DFT results

Si in Fd-3m (in biaxial tension in (110), equal strains in the plane, free along its normal) was studied in DFT (r2SCAN), where its out-of-plane strain at 0.8% biaxial strain equals -0.4 %, its out-of-plane strain at 2% biaxial strain equals -0.9 %, its out-of-plane strain at 4% biaxial strain equals -1.5 %, its out-of-plane strain at 6% biaxial strain equals -2.0 %, its out-of-plane strain at 8% biaxial strain equals -2.4 % and its out-of-plane strain at 10% biaxial strain equals -2.7 %.